DFT results

hydroxylated bixbyite Y2O3(111), with 3.1 bridging OH per nm², O atom (in C2H3O2; bonded to C, and to Y of the surface) of reacted acetic acid (split into C2H3O2 (on Y) and H (on O)), coverage 0.52 per nm² by PBEsol ΔSCF on r2SCAN+rVV10 geometries (remark: not checked against measurements; other products may be lower) -> core-level O 1s binding-energy shift (relative to O bonded to C in gaseous AcOH) -2.16 eV
a-InZnO (In:Zn = 1:3), nearest metal to an H on metal at interstitial H (charge -1) by r2SCAN ΔSCF (remark: not checked against measurements; a learned potential made the glass; without the cell's charged background, about 0.2 eV higher per unit of positive charge; some sites may ionize in a larger cell; some sites aren't minima in HSE06; some sites include a lasting rearrangement of the glass; most sites probably have a lower form) -> core-level Zn 2p binding-energy shift (relative to its element's mean in the defect-free film, mean over 26 sites where that is Zn) 0.09 eV, core-level Zn 2p binding-energy shift (relative to its element's mean in the defect-free film, lowest of 26 sites where that is Zn) -0.73 eV, core-level Zn 2p binding-energy shift (relative to its element's mean in the defect-free film, highest of 26 sites where that is Zn) 0.36 eV, core-level Zn 2p binding-energy shift (relative to its element's mean in the defect-free film, mean over the 20 sites where it's bonded to 3 O and 1 H) 0.17 eV, core-level Zn 2p binding-energy shift (relative to its element's mean in the defect-free film, mean over the 5 sites where it's bonded to 4 O and 1 H) -0.18 eV
amorphous multicomponent oxide with In, Ga and Zn cations in a mole ratio of 2:1:2, Zn atom (bonded to 4 O at 1.91 to 2.02 Å), defect-free, melt-quenched sample 7 by r2SCAN with semicore states (remark: such values missed their lab check; a learned potential made the glass) -> quadrupole coupling C_Q of ⁶⁷Zn -23.3 MHz
the reaction MoOCl4* → MoOCl3* + Cl* on Mo(110) precovered with 14.3 Al per nm², 1.12 nm² cell by RPBE//rev-vdW-DF2 (remark: the clean surface's value is doubtful) -> energy of the transition state less that on the clean surface, both relative to the gas 1.60 eV